Ag2CdSiS4 (Pmn21), (230) surface / DFT-r2SCAN (remark: perhaps lowered by a distortion) / surface energy 0.3 J/m²